Crystal, Symmetry, Case, Method, Remark, Result
gas-phase reaction POCl3 + NH3 → POCl2(NH2) + HCl, -, -, ωB97M-V//PBE0-D3(BJ), not checked against measurements; the barrier from the reactants' complex may be much higher, "activation enthalpy at 298 K (one step, from separated reactants) 100.4 kJ/mol; Gibbs energy of activation at 298 K and 1 bar (one step, from separated reactants) 143 kJ/mol; Gibbs energy of activation at 500 K and 1 bar (one step, from separated reactants) 172 kJ/mol; Gibbs energy of activation at 700 K and 1 bar (one step, from separated reactants) 202 kJ/mol"
a-Ta2O5 with an OH site density of 4.7 sites/nm², -, "reaction EtOH → OEt* + H* (by O-H scission; EtOH = ethanol), surface cell area 1.27 nm²", ωB97M-V//r2SCAN+rVV10, not checked against measurements; one patch of a glass that a learned potential made; the slab has a lower form, reaction energy (from the separated reactants to the adsorbed products) -1.05 eV
O vacancy close to the interface of polar 4H-SiC surfaces with nitrided SiO2, -, "in a-SiO2 at a distance of 5.5 Å from interface 1, where the 4H-SiC (0001) Si face meets nitrided SiO2, position coordinated to 2 Si", r²SCAN, one site in one model; one charge is only metastable; not converged with the cell's size; the same calculation in HSE06 missed its lab check, transition level above valence band of 4H-SiC (+2/0) -0.20 eV; transition level above valence band of 4H-SiC (+1/0) -0.93 eV
4H-carborundum, #186, "N interstitial, μ_tot(q = +2) = 1 μB, μ_tot(q = +1) = 0 μB", HSE06, "such barriers missed their lab check, and real ones can be far lower", classical capture barrier from the configuration-coordinate curves (hole capture at charge +1) 0.08 eV; Marcus capture barrier (hole capture at charge +1) 0.08 eV